DFT results

a-SiOₓ with x = 1.5 and one extra Sn atom, charge state q = +1, lowest-energy site per supercell, averaged over supercells
functional: r2SCAN
remark: the glass is a bond-switching model
net spin moment: 1 μB

V_O defect in the vicinity of the polar-face 4H-SiC/nitrided SiO2 interface, interface 1: nitrided SiO2/4H-SiC(0001), Si face, depth into amorphous SiO2: 3.9 Å, site coordination: 2 Si
functional: HSE06
remark: one site in one model
net spin moment (charge state +1): 1 μB
shortest distance across the vacancy, Si-Si (charge state +1): 3.69 Å
largest Hirshfeld spin of one atom, on Si (charge state +1): 0.67 μB